DFT results

formula  space group  case  method  E_vac − EF [eV]
TiSb2 (titanium antimonide)  I4/mcm  (101) face, t_film = 10.8 Å  GGA-PBEsol  4.3